With RPBE, we obtain for interstitial H at the 52.2° Σ75 asymmetric GB in bcc Mo with (3 -4 0)/(2 -11 10) planes (210 sites prescreened with a machine-learned potential, this one at rank 148 from the most stable, 0.67 solute atoms per square nanometre) (remark: not checked against measurements) a segregation energy, E_seg = E(segregated) − E(most stable site in bulk Mo) of -0.17 eV.